According to PET-OMat-S (machine-learned potential), rhombohedral CdScSbTe in #160 has an elastic constant C44 of 5.41 GPa, a polycrystalline Poisson's ratio ν (Hill average) of 0.420, a polycrystalline P-wave velocity of 3.125 km/s, a polycrystalline transverse sound velocity of 1.158 km/s and an elastic Debye temperature θD of 118.2 K. According to Stillinger-Weber (force field), Zn5SSe4 in I-4m2 has an elastic constant C44 of 35.41 GPa, a polycrystalline Poisson's ratio ν (Hill average) of 0.313, a polycrystalline P-wave velocity of 4.671 km/s, a polycrystalline transverse sound velocity of 2.435 km/s and an elastic Debye temperature θD of 288.5 K. At the PET-OMAD-S (machine-learned potential) level, tetragonal BaWO₄ shows an elastic constant C44 of 26.13 GPa, a polycrystalline Poisson's ratio ν (Hill average) of 0.321, a polycrystalline P-wave velocity of 3.796 km/s, a polycrystalline transverse sound velocity of 1.950 km/s and an elastic Debye temperature θD of 255.2 K. According to SevenNet-0 (machine-learned potential), hexagonal MoNi₂Al in #194 has an elastic constant C44 of 44.02 GPa, a polycrystalline Poisson's ratio ν (Hill average) of 0.381, a polycrystalline P-wave velocity of 5.449 km/s, a polycrystalline transverse sound velocity of 2.392 km/s and an elastic Debye temperature θD of 339.6 K.